First-principles data

| Crystal | Symmetry | Case | Method | Remark | Result |
|---|---|---|---|---|---|
| polar orthorhombic (Pca21) HfO2 with Al on 6.25% of the cation sites and compensating vacancies on 1.56% of the O sites, with the dopants filling adjacent cation planes in turn, normal to the polar phase's b axis | - | Hf30Al2O63 cell at its equilibrium lattice parameters | r²SCAN+rVV10 | - | unit-cell volume per cation site 33.03 Å³; mean polar displacement of the anions from their fluorite sites 0.236 Å |
| loss of S⁻ from gaseous RuS3⁻ to give RuS2 | - | - | ωB97M-V//ωB97X-D3(BJ) | not checked against measurements; unsure, as CCSD(T) disagrees; the double hybrid and the other functionals disagree; a ground state's spin is unsure | 0 K dissociation energy 4.65 eV |
| Sn_2 on bare Si(100)-p(2×2) featuring buckled surface dimers, no passivation | - | most stable structure located, not reacted with the substrate | r²SCAN+rVV10 | this method missed its lab check; may include a change of the surface itself | cluster binding energy per atom vs. separated adatoms on the surface (positive = bound) 0.29 eV; single-atom removal energy, referenced to an isolated adatom on the surface 0.58 eV |
| the reaction HCN* → CH* + N* on Ru(0001) precovered with 7.9 F per nm² | - | 1.02 nm² cell | harmonic transition-state theory on RPBE//rev-vdW-DF2 | the layer rearranges into a higher form than its reference, and a lower one may exist; the barrier may be too low, as DFT didn't follow the whole path; any barrier to entering the layer is left out | log10(sr) at 300 °C, with sr the reactive sticking coefficient without blocking by the layer -9.7 |
| bcc Fe | Im-3m | vacancy of Fe | RPBE | this method missed its lab check | principal value of the isotropic elastic dipole tensor, P (positive = expansive) -1.7 eV |
| gas-phase dissociation MgCp(SMe) → MgCp + SMe | - | - | r²SCAN-D4//ωB97X-D3(BJ) | not checked against measurements | D_0 3.11 eV |
| amorphous Ga2O3 | - | Ga atom (bonded to 5 O; 2.85 Å from the defect) at interstitial H (charge -1; as H on metal; nearest metals Ga at 1.6 Å, Ga at 2.8 Å, Ga at 2.9 Å, Ga at 3.0 Å and Ga at 3.2 Å) | HSE06 on r²SCAN geometries | such values missed their lab check; a learned potential made the glass; usually not the lowest form at this charge | ⁷¹Ga C_Q -13.6 MHz |
| surface-bound SiCl2CH3 on IrSi (011) in the b < a < c axis setting, Si-terminated | - | - | r²SCAN+rVV10//rev-vdW-DF2 | the same calculation in rev-vdW-DF2 missed its lab check | formation energy ΔEf with respect to gaseous CH4, SiH4, HCl and H2 -3.36 eV |
| CoSi2 | Fm-3m | fluorite-type structure, in uniaxial strain normal to (100), lateral lattice held | DFT-PBEsol | - | true stress at 1.2% tensile strain 3.01 GPa; true stress at 3% tensile strain 7.05 GPa; true stress at 6% tensile strain 12.7 GPa; true stress at 9% tensile strain 17.5 GPa; true stress at 12% tensile strain 21.3 GPa; true stress at 15% tensile strain 24.4 GPa |
| a-SiO2 (4.1 OH/nm²) | - | RuO4 adsorbed on a full inhibitor layer of acetic acid (bound by AcOH + OH* → C2H3O2* + H2O; 3.4 per nm²), 1.45 nm² supercell | HSE06-D3(BJ)//r²SCAN+rVV10 | not checked against measurements; one patch of a glass that a learned potential made; the slab has a lower form | molecular adsorption energy (negative if bound) -0.58 eV |
| gaseous ZrCl3(OSiH3) | - | name: trichloro(siloxo)zirconium | r²SCAN-D4//ωB97X-D3(BJ) | not checked against measurements | ionisation energy (vertical) 10.61 eV; adiabatic ionization potential 10.67 eV; vertical first electron affinity 0.38 eV; EA_ad 1.21 eV; vertical detachment energy of the anion 2.04 eV |
| alpha-Al2O3 | R-3c | (Si_Al + V_O) complex, charge -2, spin 1/2, about C1 symmetry, nucleus: O with 4 Al at 1.84 to 2.16 Å, 3.29 Å from the atom with the most spin | r²SCAN on HSE06 geometries | in a test radical the isotropic part was over 25% off the all-electron value | isotropic ¹⁷O HFCC -28.7 MHz; anisotropic ¹⁷O hyperfine coupling constant b (A∥ = a + 2b) -2.64 MHz |
| prereactive complex in the gas-phase abstraction reaction of WO2Cl2 with SiH3 forming WO2Cl and SiH3Cl | - | spin-1/2 state | PW6B95-D3(BJ)//ωB97X-D3(BJ) | not checked against measurements; strong spin-orbit coupling is left out | relative enthalpy at 298 K (vs. separated reactants) -33.2 kJ/mol |
| amorphous In-Ga-Zn oxide (In:Ga:Zn = 2:1:1) | - | In atom (with a share of the trapped electrons; neighbours O at 2.18, 2.26, 2.35 and 2.46 Å; nearest metal Zn at 2.60 Å; 4.01 Å from the defect) at interstitial H (charge -1; as a hydroxyl; nearest metals In at 2.5 Å, Zn at 2.5 Å, In at 2.6 Å, In at 2.6 Å and Zn at 2.7 Å) | DFT (r2SCAN) | a learned potential made the glass; metals trap two of the electrons, and in HSE06 such forms are almost never as stable as charge +1 | ns(defect) − ns(no defect) within the same atom's sphere 0.28 |
| gas-phase dissociative electron attachment e⁻ + EtSH → CH2SH + CH3⁻ | - | parent molecule: ethanethiol | B2GP-PLYP-D3(BJ)//ωB97X-D3(BJ) | not checked against measurements | 0 K thermochemical threshold energy 3.50 eV |
| bare (0001) surface of β-Si3N4 | - | band of the C-H stretch of CH3 bonded to N (the 2nd highest in wavenumber of 3 such; one mode per cell) at the reacting site after the step Hf(NEtMe)4 → Hf(NEtMe)3* + NEtMe*, cell area 1.5 nm² | r²SCAN+rVV10 | the product may have lower forms | mean bond length ⟨r⟩ of the stretching bonds 1.104 Å; bond-parallel Cartesian force constant k∥ between the two bonded atoms 27.7 eV/Å² |
| amorphous In-Ga-O with In:Ga = 1:5 | - | O atom (neighbours Ga at 1.87 Å (which has 3 O), Ga at 1.92 Å (4 O), In at 2.19 Å (5 O); 2.37 Å from the defect) at an O vacancy (charge +1; the missing O was bonded to 1 In and 3 Ga; nearest metals Ga at 1.9 Å, Ga at 2.2 Å, Ga at 2.3 Å, In at 2.5 Å and Ga at 3.4 Å) | LAK on r²SCAN geometries | not checked against measurements; a learned potential made the glass; this form is never the stable one in HSE06 | Fermi contact coupling A_iso of ¹⁷O -80.0 MHz; smallest-magnitude principal component of the oxygen-17 hyperfine interaction -71.0 MHz; principal value of A(¹⁷O) with the second-largest magnitude -71.0 MHz; ¹⁷O HFC tensor principal value of greatest magnitude -98.0 MHz |
| pre-reaction complex of the gas-phase ligand exchange SiH2Cl2 + AlH3 → SiH3Cl + AlH2Cl | - | spin singlet | ωB97X-D3(BJ) | - | r_Si–Cl (bond cleaved in the reaction) 2.10 Å; Mayer bond order of the Si–Cl bond broken in the reaction 0.96; r_Al–H (bond cleaved in the reaction) 1.61 Å; Mayer bond order of the Al–H bond broken in the reaction 0.84; separation of the silicon and hydrogen atoms between which the reaction forms a bond 2.50 Å; bond order (Mayer) of the Si–H bond formed on going from reactants to products 0.11 |
| amorphous In-Ga-O with In:Ga = 3:1 | - | O atom (bonded to 4 In; 3.26 Å from the defect) (the lower in shift of 2 such) at interstitial H (charge -1; as H on metal; nearest metals In at 1.8 Å, In at 1.9 Å, Ga at 2.8 Å, Ga at 3.0 Å and Ga at 3.7 Å) | DFT (r2SCAN) | not checked against measurements; a learned potential made the glass; usually not the lowest form at this charge; without the cell's charged background, about 0.2 eV higher per unit of positive charge; with the core hole its sign may differ | initial-state O 1s binding energy relative to the average for oxygen in the defect-free film -0.37 eV; initial-state contribution to the O 1s binding energy shift, referenced to the same atom with no defect present 0.00 eV |
| amorphous In-Ga-O with In:Ga = 1:1 | - | hydroxyl's O at interstitial H (charge +1) | r²SCAN ΔSCF | a learned potential made the glass; without the cell's charged background, about 0.2 eV higher per unit of positive charge; some sites include a lasting rearrangement of the glass | O 1s BE shift vs. the defect-free film's O mean (average of 16 sites) 1.31 eV; O 1s core-level binding energy shift relative to the O average in the defect-free film (minimum over 16 sites) 0.53 eV; shift in O 1s core-electron binding energy (ΔCEBE) from the O average of the film without defects, maximum of 16 sites 2.12 eV; O 1s ⟨ΔEb⟩ over the 3 sites with bonds to 2 In (zero at the mean O binding energy of the film without defects) 1.04 eV; relative O 1s binding energy (O mean in the defect-free film set to zero), mean across the 5 sites with 2 In + 1 Ga coordination 1.57 eV; O 1s ⟨ΔEb⟩ over the 3 sites with bonds to 3 In (zero at the mean O binding energy of the film without defects) 1.41 eV |
| pristine Mo(110) | - | inhibitor layer of pinacolborane (bound by HBpin → BC6H12O2* + ½ H2), 1.54 nm² supercell | r²SCAN+rVV10 | this method missed its lab check on layers' densities and losses; this form may be reached only by further steps | saturation coverage, until sites run out or further molecules gain over 1.8 eV less than the first 2.6 molecules per nm² |
| cleavage of the LaH(NH2)–H bond in gas-phase LaH2(NH2) | - | - | B2GP-PLYP-D3(BJ)//ωB97X-D3(BJ) | not checked against measurements | D_0 2.82 eV |
| elementary step CH3CH(CH2)OH* + * → CH3C(CH2)OH* + H* on Rh(111) | - | - | r²SCAN+rVV10//rev-vdW-DF2 | not checked against measurements; the slab's lower magnetic state isn't used | energy of reaction with all species adsorbed separately -0.43 eV |
| step in which adsorbed Al(C2H5)2 and adsorbed TaI5 react to give adsorbed Al(C2H5)2I and adsorbed TaI4 on Al-terminated Al3Ta(110) | - | - | r²SCAN+rVV10//rev-vdW-DF2 | this method puts whole depositions too far uphill | energy of reaction with all species adsorbed separately -1.62 eV |
| near-interface oxygen vacancy in a-Al2O3/a-In3GaZn2O8 | - | d = 5.4 Å from interface 1 into a-In3GaZn2O8, first shell 3 In / 1 Zn | hybrid DFT (HSE06) | one site in one model; one charge is only metastable; the glass itself may hold the carrier; not converged with the cell's size; a charge may be bound only by the small cell; this method missed its lab check | (+1/0) charge transition level above the a-In3GaZn2O8 VBM 2.33 eV; E_CBM(a-In3GaZn2O8) − ε(+1/0) -0.07 eV; (+1/0) charge transition level above the a-Al2O3 VBM 2.20 eV; E_CBM(a-Al2O3) − ε(+1/0) 3.24 eV |
| amorphous In-Ga-Zn oxide (In:Ga:Zn = 3:1:2) | - | O atom (bonded to 3 In; 3.72 Å from the defect) at interstitial H (charge -1; as H on metal; nearest metals Ga at 1.8 Å, In at 1.8 Å, Zn at 2.9 Å, In at 3.0 Å and In at 3.3 Å) | DFT (r2SCAN) | such values missed their lab check; a learned potential made the glass; usually not the lowest form at this charge; the sign means little, as η is near 1 | ¹⁷O quadrupolar coupling constant C_Q 3.20 MHz; asymmetry ηQ of the quadrupole coupling tensor 0.90 |
| aqueous half-reaction [CuF(H2O)5]⁺ + e⁻ ⇌ [CuF(H2O)2] + 3 H2O | - | - | ωB97M-V/C-PCM//B3LYP-D4 with no outer waters and a literature proton hydration energy | the same calculation in ωB97M-V/SMD missed its lab check | standard electrode potential relative to the standard hydrogen electrode (SHE) 0.54 V |
| hydrogenated amorphous silicon carbide (SiC:H) with 42% H (modelled as Si40C44H60) | - | reaction Si-H + NH3 → Si-NH2 + H2 of one molecule with one Si-H bond, at one 1.48 Å bond picked as typical, with the attacked Si bonded to 1 H, 1 C and 2 Si, and the leaving H to 1 Si | transition-state theory on r²SCAN+rVV10 | not checked against measurements; the glass is a bond-switching model; a higher saddle may lie on the way; no tunnelling or back reaction | common logarithm of the preexponential factor A in s⁻¹ (T = 25 °C, zero-point contribution included) 12.8; log₁₀ k (k in s⁻¹, from the reactant complex, 400 °C) -6.4; base-10 logarithm of the per-bond reaction rate in s⁻¹ under equilibrium with the gas phase (p = 1 bar, T = 400 °C) -12.2; common logarithm of the preexponential factor A in s⁻¹ (T = 400 °C, zero-point contribution included) 11.9; log₁₀ k (k in s⁻¹, from the reactant complex, 900 °C) 1.1; base-10 logarithm of the per-bond reaction rate in s⁻¹ under equilibrium with the gas phase (p = 1 bar, T = 900 °C) -4.9 |
| 4H-SiC | - | (F_C + V_Si) complex, minimum-energy configuration at every charge state | DFT (r2SCAN) | not checked against measurements | P_min (q = 0), lowest principal value of the elastic dipole tensor Pij (P > 0 for expansion) 0.3 eV; P2 (q = 0), elastic dipole tensor eigenvalue with P1 ≤ P2 ≤ P3 (positive for expansion) 6.0 eV; largest principal value of the elastic dipole tensor in charge state 0 (positive for lattice expansion) 8.8 eV |
| ZnGaInO4 | P2/m | (Sn_Ga + V_O) complex, ordered cation distribution, stable (not metastable) configuration for each charge state | hybrid DFT (HSE06) | the pair may not be bound; its two charges lie on unlike sites or axes; not checked against measurements | (1+/3+) transition level above the valence band 1.15 eV; pressure derivative of the (+3/+1) level position above the valence-band maximum -54 meV/GPa; pressure coefficient of EC − ε(+3/+1) 77 meV/GPa |
| Si3Ge in the P-4m2 structure with 4.17% Bi occupancy of the Si sublattice (1.5×10²¹ cm⁻³) | - | ordered alloy, periodic array of neutral dopants, site beside 2 Si and 2 Ge, at the undoped r2SCAN lattice, site symmetry mm2, no spin-orbit coupling | TASK on r²SCAN geometries | the same calculation in HSE06 missed its lab check; another form is close in energy, and other methods may prefer it | calculated doping-induced band gap change between the host-like band edges -0.038 eV |
| NbBr⁻ + O dissociation channel of electron attachment to an isolated NbOBr molecule | - | - | PBE0-D3(BJ)//ωB97X-D3(BJ) | not checked against measurements; a ground state's spin is unsure | 0 K thermochemical threshold energy 6.08 eV |